Calculated properties

Q: What does GGA-PBE give for Li2Ga2TaVS8 in C2/m (remark: doubtful: it includes the strain energy of another functional's geometry)?
A: The E_f is -0.87 eV atom⁻¹.

Q: What does SevenNet-0 (machine-learned potential) give for Ti2V2GeSi7 in C2?
A: The E_f is -0.50 eV atom⁻¹.

Task: estimate the LDA result for FeCo3 in P2/m (remark: doubtful: it includes the strain energy of another functional's geometry).
Answer: E_f 0.04 eV atom⁻¹

Q: What does PW91 give for LiFe6Si4 in R-3m (remark: doubtful: it includes the strain energy of another functional's geometry)?
A: The E_f is -0.35 eV atom⁻¹.

Q: What does GGA-PBEsol give for B31 nickel monosilicide (remark: doubtful: it includes the strain energy of another functional's geometry)?
A: The E_f is -0.57 eV atom⁻¹.
As measured, it has a formation enthalpy of -20.6 kcal/mol (298 K).

Q: What does SevenNet-0+D3(BJ) (machine-learned potential) give for BiSbTe3 in Cm?
A: The E_f is -0.20 eV atom⁻¹.

Task: estimate the PET-OMAD-S (machine-learned potential) result for PdSe (palladium(II) selenide) in P63/mmc.
Answer: E_f -0.31 eV atom⁻¹

Task: estimate the GGA-PBEsol result for Bi2Sb2SeSTe4 in Cm.
Answer: E_f -0.21 eV atom⁻¹

Q: What does GGA-PBEsol give for In2AlP3 in I-4m2?
A: The E_f is -0.33 eV atom⁻¹.

Task: estimate the GGA-PBEsol result for Co3NiHfZrSi4 in P2.
Answer: E_f -0.86 eV atom⁻¹

Q: What does GGA-PBE give for TiMoN2 in P-3m1 (remark: doubtful: it includes the strain energy of another functional's geometry)?
A: The E_f is -1.17 eV atom⁻¹.

Q: What does LDA give for TlSe-type thallium indium ditelluride (remark: doubtful: it includes the strain energy of another functional's geometry)?
A: The E_f is -0.27 eV atom⁻¹.